Calculated properties

A Te vacancy (VTe) in Cd₄Te₃Se (Pmm2, no. 25) (site 1c at 0.5 0 0.26, in the growth that favours it most) was studied in r²SCAN+rVV10 with HSE06 band edges (remark: further charges may be stable), where its charge-state +2 formation energy (E_F at the VB maximum) equals 0.10 eV, its charge-state +1 formation energy (E_F at the VB maximum) equals 1.35 eV and its charge-state 0 formation energy (E_F at the VB maximum) equals 1.62 eV.